{"formula": "ZnRb2SeS", "sg": "P2_1/m", "xc": "HSE06", "computed energy band gap [eV]": 2.25}